Simulation summary

We ran B3LYP-D4/C-PCM on the first transition state in the aqueous cleavage of the Si-O bond of Si(OH)3-OSi(NH2)3 (a cluster model of silicon oxynitride) by HF2⁻ (3 further explicit waters, etchant at 1 mol/L, associative path; at this point: Si-F forms) and found that its Si–O distance to the leaving group is 1.629 Å, its magnitude of the unstable-mode frequency is 192 cm-1, its bond-forming Si–F distance is 2.247 Å and its angle of the bond being formed to the leaving-group bond is 84 °.
When a Ru atom (in a molecule with no bond to the surface; bonded to 10 C) of intact adsorbed (2,4-dimethylpentadienyl)(ethylcyclopentadienyl)ruthenium on (0001) face of beta-Si3N4 bearing 6.0 NH2 and 6.0 NH species per square nanometre (θ = 0.67 nm⁻²) is calculated with r2SCAN ΔSCF on r2SCAN+rVV10 geometries (remark: its lab check passed, but had no case like this; its calibration, in a metal, may not carry over; less sure for a transition metal in a compound), the E_B(Ru 3d5/2) (adsorbate-free surface E_vac = 0, calibrated to one experimental line) is 285.02 eV.
We ran HSE06 on r2SCAN geometries on the nearest metal to an H on metal at interstitial H (charge -1) in a-Ga-Zn-O (cation ratio Ga:Zn = 5:1) (remark: such values missed their lab check; a learned potential made the glass; some sites include a lasting rearrangement of the glass; most sites probably have a lower form) and found that its mean absolute ⁶⁷Zn NQCC (C_Q) across 6 sites where that atom is Zn is 18.0 MHz, its lower end of the range of ⁶⁷Zn C_Q magnitudes across 6 sites occupied by zinc is 9.4 MHz, its greatest magnitude of C_Q = e²qQ/h for ⁶⁷Zn among 6 sites where the species is Zn is 25.6 MHz, its site-to-site variation in the absolute ⁶⁷Zn quadrupole coupling constant C_Q (1σ, 6 zinc sites) is 5.5 MHz, its mean absolute ⁷¹Ga quadrupolar coupling constant C_Q over 26 sites where that atom is Ga is 22.8 MHz and its absolute ⁷¹Ga C_Q (lowest of 26 sites where that metal is Ga) is 5.2 MHz.
When a Zn atom (neighbours O at 1.90, 1.97 and 2.06 Å; H at 1.63 Å; nearest metal Zn at 2.83 Å; 1.63 Å from the defect) at an O vacancy holding one H (charge +1; as H on metal; the missing O was bonded to 1 Ga and 2 Zn; nearest metals Zn at 1.7 Å, Zn at 1.9 Å, Ga at 2.4 Å, Zn at 2.8 Å and Zn at 2.8 Å) in a-Ga-Zn-O (cation ratio Ga:Zn = 1:5) is calculated with LAK ΔSCF on r2SCAN geometries (remark: not checked against measurements; a learned potential made the glass; without the cell's charged background, about 0.2 eV higher per unit of positive charge), the Zn 2p core-level binding energy shift relative to the Zn average in the defect-free film is 0.48 eV.
When the reaction ZrCp2Cl2(g) + 2 SiH4(g) → ZrSi2(s) + 2 CpH(g) + 2 H2(g) + 2 HCl(g) is calculated with optB88-vdW//rev-vdW-DF2 (remark: this method missed its lab check, putting depositions too far uphill), the E_elec(products) − E_elec(reactants) is 3.52 eV, the free energy change of the reaction at 200 °C, 1 bar of each gas is 1.60 eV, the free energy change of the reaction at 300 °C, 1 bar of each gas is 1.21 eV and the free energy change of the reaction at 400 °C, 1 bar of each gas is 0.82 eV.
When a Li-on-Ga substitution in Ga3AlP4 (gallium aluminum phosphide) in No. 215 (ordered phase of the alloy) is calculated with DD-RSH-CAM (remark: a charge may not be stable; a further charge may be stable), the upper limit of the stable charge-state range is 0.00 e.
We ran r2SCAN ΔSCF on r2SCAN+rVV10 geometries on a Cl atom (in Cl3Ti; bonded to Ti; one of 3 alike) of the adsorbed product of the step TiCl4 → TiCl3* + Cl* on bare GaAs(110) (coverage 0.74 per nm²) (remark: not checked against measurements; the product may have lower forms) and found that its initial-state term of ΔE_B(Cl 2p3/2) relative to Cl attached to Ti in TiCl4 gas is 0.32 eV.
When Au_1 on bare monoclinic ZrO2(-111) is calculated with rev-vdW-DF2 (remark: the same calculation in r2SCAN+rVV10 missed its lab check on metal adatoms), the E_ad, free-atom reference (negative for exothermic adsorption) is -1.097 eV.
We ran DFT (PBEsol) on the band of the O-H stretch of hydrogen-bonded OH bonded to two Hf (one mode per cell) at the reacting site before the step O-H* + Ru(EtCp)(dmpd) → O-Ru(EtCp)* + Hdmpd (dmpd = 2,4-dimethylpentadienyl) on hydroxylated m-HfO2(-111) (2.3 terminal OH and 2.3 μ-OH per nm²) (supercell cross-section 1.3 nm²) (remark: such values missed their lab check in r2SCAN+rVV10) and found that its ω_harm is 2688 cm-1.
When an O atom (bonded to 3 In; 3.75 Å from the defect) at an O vacancy holding two H (charge 0; as two H on metals; the missing O was bonded to 4 In; nearest metals In at 2.0 Å, In at 2.2 Å, In at 2.3 Å, In at 2.4 Å and In at 3.3 Å) in In2O3 in the amorphous phase is calculated with HSE06 on r2SCAN geometries (remark: such values missed their lab check; a learned potential made the glass), the ¹⁷O NMR quadrupolar coupling parameter C_Q is 6.67 MHz.
We ran HSE06 at r2SCAN's lattice on interstitial H adjacent to a Si-on-Y substitution in bixbyite yttrium oxide (defect charge +2, C1 point symmetry) and found that its H–O bond length at the defect is 0.983 Å, its H···O distance from the defect H atom to the nearest acceptor it points toward is 1.753 Å and its average distance between the defect Si atom and 4 neighboring O atoms is 1.683 Å.
When an In atom (bonded to 6 O; 3.27 Å from the defect) at interstitial H (charge -1; as H on metal; nearest metals Zn at 1.6 Å, Zn at 1.8 Å, Ga at 2.5 Å, Zn at 3.1 Å and In at 3.2 Å) in In-Ga-Zn oxide (amorphous, 1:3:6 metal atomic ratio) is calculated with HSE06 on r2SCAN geometries (remark: such values missed their lab check, which had only other elements; a learned potential made the glass; usually not the lowest form at this charge), the C_Q (e²qQ/h) of ¹¹⁵In is -120 MHz.